First-principles data

Q: What does DFT (r2SCAN) give for Sc6Mg2N [Fm-3m]?
A: The work of adhesion to the (10−10) face of GaN calculated with the r²SCAN meta-GGA is 2.83 J/m², the interfacial energy γ with the (10−10) surface of GaN calculated using the r2SCAN functional is 0.5 J/m² and the wetting ratio on GaN(10−10) (r2SCAN) is 0.96.

Q: What does DFT (r2SCAN) give for HfRuRh2In2 [P4mm] (partner: GaN(10-10), face: (0 0 1))?
A: The work of adhesion to the (10−10) face of GaN calculated with the r²SCAN meta-GGA is 2.05 J/m² and the wetting ratio on GaN(10−10) (r2SCAN) is 0.55.

Task: estimate the DFT (r2SCAN) result for Ni2BeZn [P4/mmm] (partner: GaN(10-10), face: (1 0 3)).
Answer: work of adhesion to the (10−10) face of GaN calculated with the r²SCAN meta-GGA 1.80 J/m² and wetting ratio on GaN(10−10) (r2SCAN) 0.41

Task: estimate the DFT (r2SCAN) result for HfRu2PdIn2 [P4/mmm] (partner: GaN(10-10), face: (1 0 1)).
Answer: work of adhesion to the (10−10) face of GaN calculated with the r²SCAN meta-GGA 2.32 J/m² and wetting ratio on GaN(10−10) (r2SCAN) 0.54